DFT results

The reaction O-H* + Ru(EtCp)2 → O-Ru(EtCp)* + EtCpH (Ru(EtCp)2 = bis(ethylcyclopentadienyl)ruthenium) at a full inhibitor layer of (dimethylamino)trimethylsilane (bound by SiMe3(NMe2) + H* → SiC3H9* + C2H7N; 2.7 per nm²) on a-Al2O3 with a surface OH coverage of 7.2 per nm² (1.11 nm² periodic slab, gas held at 10 Pa) was studied in transition-state theory on HSE06-D3(BJ)//r2SCAN+rVV10 (remark: not checked against measurements; a higher saddle may lie on the way; from a constrained structure, not a true saddle; one patch of a glass that a learned potential made; the slab has a lower form; with estimated vibrations), where its log10(net TOF / s⁻¹) at 150 °C, without competing reactions equals -39.1, its log10(net TOF / s⁻¹) at 250 °C, without competing reactions equals -32.1 and its log10(net TOF / s⁻¹) at 350 °C, without competing reactions equals -27.4.

Within transition-state theory on optB88-vdW//r2SCAN+rVV10, the reaction MoO2Cl2 → MoO2Cl* + Cl* at a full inhibitor layer of bis(dimethylamino)dimethylsilane (bound by SiMe2(NMe2)2 → SiC4H12N* + C2H6N*; 1.1 per nm²) on clean TiN(100) surface (1.78 nm² periodic slab, gas held at 10 Pa) (remark: not checked against measurements; from a constrained structure, not a true saddle; the product can fall back, so it assumes a further step that takes 1 s; with estimated vibrations) is found to have a log10(net TOF / s⁻¹) at 250 °C, without competing reactions of 0.5, a log10(net TOF / s⁻¹) at 400 °C, without competing reactions of 0.6 and a log10(net TOF / s⁻¹) at 550 °C, without competing reactions of 0.7.

The reaction O-H* + HfCl4 → O-HfCl3* + HCl at a full inhibitor layer of 2,2,6,6-tetramethyl-3,5-heptanedione (enol) (bound by Hthd + OH* → C11H19O2* + H2O; 1.7 per nm²) on a-HfO2 with a surface OH coverage of 6.7 per nm² (1.19 nm² periodic slab, gas held at 10 Pa) was studied in transition-state theory on ωB97M-V//r2SCAN+rVV10 (remark: not checked against measurements; a surface atom is drawn up, over an unknown barrier; an unconfirmed saddle; one patch of a glass that a learned potential made; with estimated vibrations), where its log10(net TOF / s⁻¹) at 150 °C, without competing reactions equals -6.2, its log10(net TOF / s⁻¹) at 250 °C, without competing reactions equals -5.3 and its log10(net TOF / s⁻¹) at 350 °C, without competing reactions equals -4.6.

The reaction [C4H12NSi]* + Ru(dmbd)(CO)3 → [C4H12NSi]Ru(dmbd)(CO)2* + CO (Ru(dmbd)(CO)3 = tricarbonyl(2,3-dimethylbutadiene)ruthenium) at a full inhibitor layer of bis(dimethylamino)dimethylsilane (bound by SiMe2(NMe2)2 + H* → SiC4H12N* + C2H7N; 0.7 per nm²) on methylated amorphous SiO2 (a model of SiOCH), with 2.8 Si-CH3 and 1.4 OH per nm² (1.45 nm² cell, gas at 10 Pa) was studied in transition-state theory on ωB97M-V//r2SCAN+rVV10 (remark: not checked against measurements; an unconfirmed saddle; one patch of a glass that a learned potential made; the slab may have a lower form; with estimated vibrations), where its log10(net TOF / s⁻¹) at 150 °C, without competing reactions equals -17.1, its log10(net TOF / s⁻¹) at 250 °C, without competing reactions equals -14.4 and its log10(net TOF / s⁻¹) at 350 °C, without competing reactions equals -12.5.

The reaction HfCp(NMe2)3 → C11H22HfN3* + H* (by C-H scission; HfCp(NMe2)3 = (cyclopentadienyl)tris(dimethylamido)hafnium) at a full inhibitor layer of methanesulfonic acid (bound by MeSO3H → CH3SO3* + ½ H2; 5.4 per nm²) on bare Cu(111) slab (1.48 nm² periodic slab, gas held at 10 Pa) was studied in transition-state theory on optB88-vdW//r2SCAN+rVV10 (remark: not checked against measurements; a spectator ligand has slipped on or left its metal; an unconfirmed saddle; assumes that the H is carried off; the inhibitors move aside, over an unknown barrier; the reference layer relaxed to a lower form; with estimated vibrations), where its log10(net TOF / s⁻¹) at 150 °C, without competing reactions equals -12.6, its log10(net TOF / s⁻¹) at 250 °C, without competing reactions equals -10.7 and its log10(net TOF / s⁻¹) at 350 °C, without competing reactions equals -9.4.

The reaction [C2H3O2]* + MoCl5 → Cl* + [C2H3O2]MoCl4* at a full inhibitor layer of acetic acid (bound by AcOH + OH* → C2H3O2* + H2O; 5.7 per nm²) on wurtzite-type CoO(0001) surface with a bridging OH coverage of 5.7 nm⁻² (model of the native oxide of Co) (1.40 nm² periodic slab, gas held at 10 Pa) was studied in transition-state theory on HSE06-D3(BJ)//r2SCAN+rVV10 (remark: not checked against measurements; from a constrained structure, not a true saddle; its electronic state is in doubt; other bonds change too; the adsorbed precursor is ionized, so this holds only at about one per cell; the product can fall back, so it assumes a further step that takes 1 s; with estimated vibrations), where its log10(net TOF / s⁻¹) at 250 °C, without competing reactions equals -12.4, its log10(net TOF / s⁻¹) at 400 °C, without competing reactions equals -12.6 and its log10(net TOF / s⁻¹) at 550 °C, without competing reactions equals -12.7.

Within transition-state theory on optB88-vdW//r2SCAN+rVV10, the reaction nPrCOOH → C4H7O2* + H* (by O-H scission; nPrCOOH = butanoic acid) on bare Ru(0001) slab (1.01 nm² periodic slab, gas held at 10 Pa) (remark: r2SCAN+rVV10 missed its lab check on sticking probabilities; assumes that the H is carried off; with estimated vibrations) is found to have a log10(net TOF / s⁻¹) at 150 °C, without competing reactions of 4.4, a log10(net TOF / s⁻¹) at 250 °C, without competing reactions of 4.4, a log10(net TOF / s⁻¹) at 350 °C, without competing reactions of 4.3 and a log10(net TOF / s⁻¹) at 450 °C, without competing reactions of 4.3.

Within transition-state theory on optB88-vdW//r2SCAN+rVV10, the reaction [C2H5O]* + Mo(PhEt)2 → [C2H5O]Mo(PhEt)* + PhEt (Mo(PhEt)2 = bis(ethylbenzene)molybdenum) at a full inhibitor layer of ethanol (bound by EtOH → C2H5O* + ½ H2; 6.7 per nm²), less one molecule per cell, on bare W(110) (1.48 nm² cell, gas at 10 Pa) (remark: not checked against measurements; from a constrained structure, not a true saddle; the reference layer relaxed to a lower form; with estimated vibrations) is found to have a log10(net TOF / s⁻¹) at 150 °C, without competing reactions of -28.4, a log10(net TOF / s⁻¹) at 250 °C, without competing reactions of -23.5 and a log10(net TOF / s⁻¹) at 350 °C, without competing reactions of -20.2.

Within transition-state theory on optB88-vdW//r2SCAN+rVV10, the reaction [C4H9O3P]H* + MoCl5 → [C4H9O3P]MoCl4* + HCl at a full inhibitor layer of butylphosphonic acid (bound by BuPO3H2 → PC4H10O3* + ½ H2; 5.9 per nm²), less one molecule per cell, on bare Mo(110) slab (1.54 nm² periodic slab, gas held at 10 Pa) (remark: not checked against measurements; each molecule is taken to wait as the bound ion; from a constrained structure, not a true saddle; the adsorbed precursor is ionized, so this holds only at about one per cell; the reference layer relaxed to a lower form; with estimated vibrations) is found to have a log10(net TOF / s⁻¹) at 250 °C, without competing reactions of -14.8, a log10(net TOF / s⁻¹) at 400 °C, without competing reactions of -8.9 and a log10(net TOF / s⁻¹) at 550 °C, without competing reactions of -5.8.

The reaction Ru(tmm)(CO)3 → Ru(tmm)(CO)2* + CO (Ru(tmm)(CO)3 = tricarbonyl(trimethylenemethane)ruthenium) at a full inhibitor layer of aniline (bound by aniline + OH* → C6H6N* + H2O; 4.2 per nm²), less one molecule per cell, on Cu2O(100) with 5.6 bridging OH per nm² (a model of copper's native oxide) (1.43 nm² cell, gas at 10 Pa) was studied in transition-state theory on HSE06-D3(BJ)//r2SCAN+rVV10 (remark: not checked against measurements; from a constrained structure, not a true saddle; with estimated vibrations), where its log10(net TOF / s⁻¹) at 150 °C, without competing reactions equals -22.2, its log10(net TOF / s⁻¹) at 250 °C, without competing reactions equals -18.2 and its log10(net TOF / s⁻¹) at 350 °C, without competing reactions equals -15.5.

The reaction EtOH → OEt* + H* (by O-H scission, opening one of the surface's Si-Si bonds; EtOH = ethanol) on H-terminated Si(100)-(2×1), one H per surface dimer atom (1.18 nm² periodic slab, gas held at 10 Pa) was studied in transition-state theory on rev-vdW-DF2//r2SCAN+rVV10 (remark: this method missed its lab check on sticking probabilities), where its log10(net TOF / s⁻¹) at 150 °C, without competing reactions equals -9.2, its log10(net TOF / s⁻¹) at 250 °C, without competing reactions equals -7.3, its log10(net TOF / s⁻¹) at 350 °C, without competing reactions equals -6.1 and its log10(net TOF / s⁻¹) at 450 °C, without competing reactions equals -6.0.

Within transition-state theory on ωB97M-V//r2SCAN+rVV10, the reaction O-[C3H9Si]* + MoO2Cl2 → O-MoOCl2(O[C3H9Si])* at a full inhibitor layer of (dimethylamino)trimethylsilane (bound by SiMe3(NMe2) + H* → SiC3H9* + C2H7N; 3.4 per nm²) on amorphous TiO2 with 4.1 OH per nm² (1.46 nm² cell, gas at 10 Pa) (remark: not checked against measurements; one patch of a glass that a learned potential made; the product can fall back, so it assumes a further step that takes 1 s; with estimated vibrations) is found to have a log10(net TOF / s⁻¹) at 250 °C, without competing reactions of -9.8, a log10(net TOF / s⁻¹) at 400 °C, without competing reactions of -10.4 and a log10(net TOF / s⁻¹) at 550 °C, without competing reactions of -11.1.